Simulation summary

monoclinic BaThAt6 (P2_1) was studied in r²SCAN, where its formation energy per atom equals -1.39 eV atom⁻¹. Within r²SCAN, KV2HO2 (P-3m1) is found to have a formation energy per atom of -1.54 eV atom⁻¹.